Calculated properties

When KAg3SnSe4 (P-43m, #215) is calculated with GGA-PBEsol, the mean electron effective mass is 0.20 electron masses. We ran r²SCAN on LiScSSe (Cc, #9) and found that its mean electron effective mass is 1.11 electron masses.